1. K4SeTe3 (Pm): DFT (PBEsol) volume 32.5 Å³/atom
2. Ca4Mg2As2BiSb (Cm), +0.5% uniaxial strain along [001]: HSE06 hybrid DFT computed band gap 1.56 eV
3. Mg3Hg4Se7 (R3m): r2SCAN+SOC (remark: doubtful: the gap is so narrow that the bands may be crossed or inverted) computed band gap 0.02 eV
4. CdI3Li (C2/m): rev-vdW-DF2 volume 37.1 Å³/atom
5. CuFeS2 (P-4m2), on the lattice of CuAlS2: DFT-LDA magnetic moment 0.44 μB/atom
6. Ba2FeNbO6 (Fm-3m): MACE-MPA-0 (machine-learned potential) (remark: without LO-TO splitting) highest zone-center phonon 728 cm-1
7. MnTiZr6 (P-6m2): DFT (PBEsol) magnetic moment 0.49 μB/atom
8. Al (R-3m), at 5 GPa: DFT-LDA computed band gap 0.00 eV [lab value: Al (Fm-3m) at ambient pressure: band gap 0 eV (a metal, no gap)]